DFT results

oxygen vacancy in amorphous In–Hf–O (In:Hf = 5:1) was studied in HSE06 (relaxed in HSE06) (remark: a learned potential made the glass; not checked against measurements), where its SD over sites of the lowest one-hop vacancy diffusion barrier, charge state +2 equals 0.32 eV.
Within rev-vdW-DF2, the surface reaction H$_2$O$_2$(ads) → 2 OH(ads) on Rh(111) with CH$_2$CHCH$_2$ preadsorbed at a coverage of 3.0 nm⁻² (slab area 1.01 × 10⁻¹⁴ cm² per cell) (remark: not checked against measurements) is found to have a ΔE$_{rxn}$ (species adsorbed separately) of -2.75 eV.
Within r2SCAN on HSE06 geometries, vanadium (V, which isn't a vacancy) on Hf's site in HfSiO4 (I41/amd) (charge 0, spin 1/2, about D2d symmetry, nucleus: O with 1 Si at 1.63 Å, 1 V at 2.05 Å and 1 Hf at 2.27 Å, 2.05 Å from the atom with the most spin, mean of 4 alike) is found to have an integrated spin magnetization in the atom's Voronoi volume of 0.013 electrons.
Cu dopant on the Ga sublattice at the As-core Lomer dislocation (pure edge) in gallium arsenide (F$\bar{4}$3m, No. 216) (Burgers vector 1/2⟨110⟩, line along ⟨110⟩, glide plane (001), core structure: 5/7 ring, one defect per 16.0 Å of line) was studied in DFT (r2SCAN) (remark: the crystal between the cell's cores is strongly sheared), where its d$_{NN}$(Cu), bulk, q = -2 equals 2.35 Å and its Lowdin charge of Cu, bulk defect in charge state -2 equals 0.74 e.
cleavage of SiH$_3$CH$_3$* into SiH$_2$CH$_3$* + H* on a CoSi$_2$(111) slab terminated by Si and pre-covered by 5.4 CH$_3$ per nm² (slab area 1.12 × 10⁻¹⁴ cm² per cell) was studied in optB88-vdW//rev-vdW-DF2 (remark: the same calculation in rev-vdW-DF2 missed its lab check on clean surfaces' barriers; the surface itself rearranges; DFT didn't follow the whole path), where its activation barrier relative to the adsorbed reactant equals 0.46 eV, its E$_a$,rev (from separately adsorbed products) equals 1.32 eV and its apparent activation energy relative to the gas-phase reactant equals 0.01 eV.
Within LAK on r2SCAN geometries, an O atom (bonded to 3 Ga; 3.54 Å from the defect) at an O vacancy (charge +2; the missing O was bonded to 4 Ga; nearest metals Ga at 2.2 Å, Ga at 2.3 Å, Ga at 3.1 Å, Ga at 3.1 Å and Ga at 3.1 Å) in amorphous In-Ga mixed oxide with a molar In-to-Ga ratio of 1:5 (remark: such values missed their lab check; a learned potential made the glass; includes a lasting rearrangement of the glass) is found to have a ¹⁷O NMR quadrupolar coupling parameter C_Q of 3.07 MHz.
An iron substitutional on zinc (Fe$_{Zn}$) in Zn$_7$MgSe$_8$ (F$\bar{4}$3m, No. 216) (ordered-alloy host, Wyckoff position 24g, coordinated by 4 Se atoms (mean bond length 2.46 Å)) was studied in DD-RSH-CAM (remark: less sure for a partly filled d or f shell; this method missed its lab check), where its E(+/0) - E$_{VBM}$ equals 0.65 eV and its donor ionization energy (+/0) equals 2.55 eV.
A Si dangling bond (backed by three Si, a centre of the Pb family) near the interface of SiO$_2$ on Si(001), model 2 (1.2 Å into the Si from interface 2, total charge 0, reaction: Si-H + NH3 → Si-NH2 + H2) was studied in DFT (r2SCAN) (remark: one path at one site in one model; the bonds that change differ from those named; not checked against measurements), where its forward barrier height equals 1.99 eV.
Within r2SCAN+rVV10 on rescaled rev-vdW-DF2 geometries, Sc in place of one Nb atom 4.6 Å below the Nb(110) surface (remark: the same calculation in rev-vdW-DF2 missed its lab check on pure metals) is found to have a formation energy of substitutional Sc on the Nb site (referenced to the elemental solids) of 0.67 eV.
Within HSE06 on r2SCAN geometries, an O atom (bonded to 1 In and 2 Zn; to 2 In and 2 Zn without the defect; 3.64 Å from the defect) at an O vacancy holding one H (charge -1; as H on metal; the missing O was bonded to 3 In and 1 Zn; nearest metals Zn at 1.7 Å, In at 1.9 Å, In at 2.7 Å, Zn at 3.1 Å and In at 3.2 Å) in amorphous multicomponent oxide with In, Ga and Zn cations in a mole ratio of 5:1:6 (remark: such values missed their lab check; a learned potential made the glass; metals trap two of the electrons, and in HSE06 such forms are almost never as stable as charge +1) is found to have a ¹⁷O NMR quadrupolar coupling parameter C_Q of 4.23 MHz.
Within DD-PBE0 on HSE06 geometries, a lanthanum–tantalum defect pair (La$_{Hf}$–Ta$_{Hf}$) in HZO (Pc, No. 7) (polar orthorhombic, layer-by-layer Hf/Zr ordering on (001), defect charge +1, total spin 1/2, defect point group ≈ C1) (remark: a lower, rearranged state exists) is found to have a N↑ − N↓ summed over all Hf atoms of -0.02 electrons, a N↑ − N↓ summed over all La atoms of 0.03 electrons, a N↑ − N↓ summed over all O atoms of 0.99 electrons, a N↑ − N↓ summed over all Ta atoms of 0.00 electrons and a N↑ − N↓ summed over all Zr atoms of -0.01 electrons.
Within RPBE on r2SCAN+rVV10 geometries, one Mn adatom on unsupported graphene with a four-atom hole (a C and its three first neighbours) whose 6 dangling bonds are each passivated by one H (remark: the same calculation in r2SCAN+rVV10 missed its lab check) is found to have an energy at the penetration transition state, referenced to the free atom of -0.01 eV and an energy change from an adatom on the pristine sheet to the transition state for crossing the sheet of -0.24 eV.